DFT results

Compound; Method; Result
cubic YN(100)/tetragonal Cu2ZnSnS4(001) junction; r²SCAN+rVV10; shortest distance across the interface 1.98 Å
hexagonal Hf2S(0001)/rhombohedral ZnPdF6(0001) junction; r²SCAN+rVV10; "shortest distance across the interface 2.83 Å; interface dipole -1.91 eV"
hexagonal LaGa2(0001)/SiO2(100) [P43212] junction; r²SCAN+rVV10; "shortest distance across the interface 2.31 Å; interface dipole -1.32 eV"
tetragonal TiAl(110)/cubic GaP(110) junction; r²SCAN+rVV10; "shortest distance across the interface 2.42 Å; interface dipole -0.492 eV"
I41/amd MoB(001) on Pnma Sr3GeO(010); r²SCAN+rVV10; "shortest distance across the interface 2.08 Å; interface dipole 2.13 eV"
Pm-3m ScAl3(100) on Cc Cu2SiSe3(010); r²SCAN+rVV10; "shortest distance across the interface 2.37 Å; interface dipole -1.14 eV"
orthorhombic ScGe(001)/monoclinic AsS2(100) junction; r²SCAN+rVV10; "shortest distance across the interface 2.39 Å; interface dipole -1.09 eV"
orthorhombic PtSi(011)/tetragonal Bi2O2Se(112) junction; r²SCAN+rVV10; "shortest distance across the interface 1.66 Å; interface dipole 1.43 eV"
tetragonal La2BiO2(101)/cubic HfO2(111) junction; r²SCAN+rVV10; "shortest distance across the interface 1.90 Å; interface dipole -1.23 eV"
Im-3m Na(110) on P42/mnm TiO2(110); r²SCAN+rVV10; "shortest distance across the interface 2.31 Å; interface dipole -2.17 eV"
cubic Pt(111)/monoclinic SrSiO3(10-1) junction; r²SCAN+rVV10; "shortest distance across the interface 2.02 Å; interface dipole 1.13 eV"
Pm-3m ScPt3(110) on I-42d ZnSnP2(110); r²SCAN+rVV10; "shortest distance across the interface 2.25 Å; interface dipole -0.0386 eV"
hexagonal PtSb(10-10)/cubic MgTe2(110) junction; r²SCAN+rVV10; "shortest distance across the interface 2.69 Å; interface dipole -0.00775 eV"
cubic ScAl3(110)/tetragonal BaTe2(112) junction; r²SCAN+rVV10; "shortest distance across the interface 2.70 Å; interface dipole 0.0849 eV"
tetragonal Cr5B3(101)/cubic ZnSe(110) junction; r²SCAN+rVV10; "shortest distance across the interface 2.14 Å; interface dipole 0.409 eV"
Fm-3m LaBi(100) on P-4m2 AlGaAs2(112) [zincblende (110)]; r²SCAN+rVV10; "shortest distance across the interface 2.74 Å; interface dipole -0.832 eV"
cubic Ag(111)/monoclinic Cu2GeS3(010) junction; r²SCAN+rVV10; "shortest distance across the interface 2.51 Å; interface dipole -0.555 eV"
cubic ZnTe(110)/trigonal SiO2(10-10) junction, lattice match 3; r²SCAN+rVV10; shortest distance across the interface 1.87 Å
Fm-3m ThGe(100) on F-43m ZnTe(100); r²SCAN+rVV10; "shortest distance across the interface 2.79 Å; interface dipole -0.832 eV"
cubic Ag(111)/hexagonal Na3P(0001) junction; r²SCAN+rVV10; "shortest distance across the interface 2.65 Å; interface dipole 2.71 eV"
monoclinic Ir4Si5(001)/cubic ZnS(110) junction; r²SCAN+rVV10; "shortest distance across the interface 2.15 Å; interface dipole -0.133 eV"
cubic TiN(100)/rhombohedral Cs2O(0001) junction; r²SCAN+rVV10; "shortest distance across the interface 3.46 Å; interface dipole 1.17 eV"
Fm-3m Au(100) on Pnma CaSc2O4(001); r²SCAN+rVV10; "shortest distance across the interface 2.15 Å; interface dipole 1.10 eV"
F-43m ZnTe(110) on Ia-3d Y3Al5O12(110); r²SCAN+rVV10; shortest distance across the interface 1.93 Å
tetragonal MnIr(110)/monoclinic GdNbO4(010) junction; r²SCAN+rVV10; "shortest distance across the interface 1.98 Å; interface dipole 0.962 eV"
hexagonal Ti(10-10)/cubic MgO(100) junction; r²SCAN+rVV10; "shortest distance across the interface 2.09 Å; interface dipole 2.05 eV"
P63/mmc Ta2AlC(0001) on I-42d CuGaSe2(110); r²SCAN+rVV10; "shortest distance across the interface 2.54 Å; interface dipole 0.912 eV"
P3121 GeO2(10-11) on P3121 AlAsO4(01-12); r²SCAN+rVV10; shortest distance across the interface 1.71 Å
cubic Nb(110)/rhombohedral LiTaO3(11-20) junction; r²SCAN+rVV10; "shortest distance across the interface 2.08 Å; interface dipole 0.570 eV"
P63/mmc Hf(0001) on I4/mmm Ba2HfS4(110), fit 2; r²SCAN+rVV10; "shortest distance across the interface 2.53 Å; interface dipole 0.468 eV"
cubic Pb(100)/cubic CuCl(110) junction, lattice match 2; r²SCAN+rVV10; "shortest distance across the interface 2.70 Å; interface dipole -0.997 eV"
cubic V(100)/cubic RuSi(100) junction; r²SCAN+rVV10; "shortest distance across the interface 2.28 Å; interface dipole -0.850 eV"